Calculated properties

crystal; system; functional; remark; Fermi level above the monoclinic ZrO₂ VBM at which charge states 0 and -2 have equal formation energy [eV]
interstitial oxygen close to the interface of m-ZrO₂(001) with amorphous SiO₂; 3.6 Å into the monoclinic ZrO2 from interface 1, bonded to 1 O + 3 Zr at charge +2, bonded to 3 Zr at charge -2; HISS; "one site in one model; includes a wider rearrangement of the stack; the defect moves or rebonds away from this site; its depth differs with its charge; the same calculation in HSE06 missed its lab check"; 2.25